DFT results

Li2PtSn (F-43m) / r²SCAN / mass per unit volume: 8.68 g cm⁻³ / energy of cohesion: 3.71 eV per atom / total density of states (TDOS) at E_F: 0.32 per eV per atom
Hf2CoNi (Fm-3m) / r²SCAN / mass per unit volume: 12.44 g cm⁻³ / energy of cohesion: 5.90 eV per atom / total density of states (TDOS) at E_F: 0.70 per eV per atom
AgAlSi2As4 (I-4) / r2SCAN+rVV10 / mass per unit volume: 4.62 g cm⁻³ / decomposition energy ΔE_d (compound minus competing phases): 54 meV atom⁻¹ / energy of cohesion: 3.76 eV per atom
trigonal lithium iron sulfide (#156) / r²SCAN / mass per unit volume: 2.73 g cm⁻³ / decomposition energy ΔE_d (compound minus competing phases): 65 meV atom⁻¹ / energy of cohesion: 3.81 eV per atom
monoclinic SrAlBO₄ (#9) / GGA-PBE / mass per unit volume: 3.73 g cm⁻³ / energy of cohesion: 6.23 eV per atom
vanadium dioxide(M1) / r2SCAN+U / mass per unit volume: 4.66 g cm⁻³ / decomposition energy ΔE_d (compound minus competing phases): -19 meV atom⁻¹; vs observed: density 4.65 g/cm³ (monoclinic, X-ray density)
cesium silver bismuth bromide double perovskite / r2SCAN+rVV10 / mass per unit volume: 4.97 g cm⁻³ / decomposition energy ΔE_d (compound minus competing phases): -5 meV atom⁻¹ / energy of cohesion: 2.92 eV per atom
rhombohedral La₂Au₇Sb₃ (#155) / r²SCAN / mass per unit volume: 12.06 g cm⁻³ / decomposition energy ΔE_d (compound minus competing phases): 51 meV atom⁻¹ / energy of cohesion: 3.84 eV per atom / total density of states (TDOS) at E_F: 0.28 per eV per atom
huebnerite manganese tungstate / r2SCAN+U+rVV10 / mass per unit volume: 7.31 g cm⁻³ / decomposition energy ΔE_d (compound minus competing phases): -106 meV atom⁻¹; vs observed: density 7.2 g/cm³ (huebnerite, mineral, from specific gravity)
orthorhombic TiNbMo (#31) / r²SCAN / mass per unit volume: 7.83 g cm⁻³ / energy of cohesion: 5.64 eV per atom / total density of states (TDOS) at E_F: 1.052 per eV per atom
monoclinic Li₅GdAg₄ (#12) / r²SCAN / mass per unit volume: 5.76 g cm⁻³ / decomposition energy ΔE_d (compound minus competing phases): 35 meV atom⁻¹ / energy of cohesion: 2.48 eV per atom / total density of states (TDOS) at E_F: 0.39 per eV per atom
tetragonal Na₃TlPb₄ (#98) / r²SCAN / mass per unit volume: 8.02 g cm⁻³ / decomposition energy ΔE_d (compound minus competing phases): 36 meV atom⁻¹ / energy of cohesion: 2.25 eV per atom / total density of states (TDOS) at E_F: 0.45 per eV per atom
orthorhombic PtSnTe (#29) / GGA-PBE / mass per unit volume: 10.24 g cm⁻³ / decomposition energy ΔE_d (compound minus competing phases): -65 meV atom⁻¹ / energy of cohesion: 4.22 eV per atom / total density of states (TDOS) at E_F: 0.059 per eV per atom
AgCuSe (P4/nmm) / r²SCAN / mass per unit volume: 7.89 g cm⁻³ / decomposition energy ΔE_d (compound minus competing phases): 52 meV atom⁻¹ / energy of cohesion: 3.20 eV per atom / total density of states (TDOS) at E_F: 0.07 per eV per atom; vs observed: density 7.91 g/cm³ (tetragonal)
cubic Tl₃BeF₅ (#225) / r2SCAN+rVV10 / mass per unit volume: 7.27 g cm⁻³ / decomposition energy ΔE_d (compound minus competing phases): 40 meV atom⁻¹ / energy of cohesion: 4.15 eV per atom
monoclinic Li₂Al₂SeS₃ (#7) / r2SCAN+rVV10 / mass per unit volume: 2.47 g cm⁻³ / decomposition energy ΔE_d (compound minus competing phases): 5 meV atom⁻¹ / energy of cohesion: 4.24 eV per atom
hexagonal KV₄C₂O₃ (#194) / r²SCAN / mass per unit volume: 5.20 g cm⁻³ / energy of cohesion: 5.82 eV per atom / total density of states (TDOS) at E_F: 0.274 per eV per atom
tetragonal KNa₄Cl₅ (#139) / r2SCAN+rVV10 / mass per unit volume: 2.16 g cm⁻³ / decomposition energy ΔE_d (compound minus competing phases): 32 meV atom⁻¹ / energy of cohesion: 3.34 eV per atom
rhombohedral Sn₃Ir₂S₃ (#148) / r2SCAN+rVV10 / mass per unit volume: 8.27 g cm⁻³ / decomposition energy ΔE_d (compound minus competing phases): 127 meV atom⁻¹ / energy of cohesion: 4.79 eV per atom; vs observed: IrSn1.5S1.5 (alloy, skutterudite-type, ordered anions, R-3): density 8.42 g/cm³ (298 K, X-ray density)
rhombohedral Sr₂LuSbO₆ (#148) / r²SCAN / mass per unit volume: 6.86 g cm⁻³ / decomposition energy ΔE_d (compound minus competing phases): -78 meV atom⁻¹ / energy of cohesion: 5.70 eV per atom; vs observed: Sr2LuSbO6 (cubic, Fm-3m): density 6.9 g/cm³
rhombohedral AgCoCl₃ (#155) / r2SCAN+rVV10 / mass per unit volume: 4.39 g cm⁻³ / decomposition energy ΔE_d (compound minus competing phases): 52 meV atom⁻¹ / energy of cohesion: 3.28 eV per atom
monoclinic CaCrSiO₅ (#15) / r²SCAN / mass per unit volume: 3.78 g cm⁻³ / energy of cohesion: 5.92 eV per atom
rhombohedral GaV₄Se₈ (#160) / GGA-PBE / mass per unit volume: 5.65 g cm⁻³ / energy of cohesion: 4.20 eV per atom
tetragonal CsMnCrSe₂ (#119) / r²SCAN / mass per unit volume: 4.98 g cm⁻³ / decomposition energy ΔE_d (compound minus competing phases): 23 meV atom⁻¹ / energy of cohesion: 3.51 eV per atom
trigonal Ti₄CrMn₆Fe (#164) / r²SCAN / mass per unit volume: 6.19 g cm⁻³ / decomposition energy ΔE_d (compound minus competing phases): 50 meV atom⁻¹ / energy of cohesion: 3.94 eV per atom / total density of states (TDOS) at E_F: 0.76 per eV per atom
trigonal Pb₂FeIF₆ (#150) / r2SCAN+U / mass per unit volume: 5.50 g cm⁻³
hexagonal La₄Cu₃ReO₁₂ (#194) / r²SCAN / mass per unit volume: 6.19 g cm⁻³ / decomposition energy ΔE_d (compound minus competing phases): 55 meV atom⁻¹ / energy of cohesion: 5.92 eV per atom / total density of states (TDOS) at E_F: 0.29 per eV per atom
monoclinic Li₂WCl₆ (#12) / r2SCAN+rVV10 / mass per unit volume: 3.42 g cm⁻³ / decomposition energy ΔE_d (compound minus competing phases): 138 meV atom⁻¹ / energy of cohesion: 3.59 eV per atom
orthorhombic Cs₂PtTe₂ (#71) / r²SCAN / mass per unit volume: 6.14 g cm⁻³ / decomposition energy ΔE_d (compound minus competing phases): -41 meV atom⁻¹ / energy of cohesion: 3.31 eV per atom
rhombohedral Li₂YRh₃O₈ (#166) / r²SCAN / mass per unit volume: 5.39 g cm⁻³ / decomposition energy ΔE_d (compound minus competing phases): 63 meV atom⁻¹ / energy of cohesion: 5.01 eV per atom / total density of states (TDOS) at E_F: 0.32 per eV per atom
rhombohedral calcium ferrite (#160) / r2SCAN+U / mass per unit volume: 4.23 g cm⁻³; vs observed: CaFe2O4 (Pnma): density 4.68 g/cm³
hexagonal Na₂Bi (#191) / r²SCAN / mass per unit volume: 5.17 g cm⁻³ / decomposition energy ΔE_d (compound minus competing phases): 61 meV atom⁻¹ / energy of cohesion: 1.89 eV per atom / total density of states (TDOS) at E_F: 0.23 per eV per atom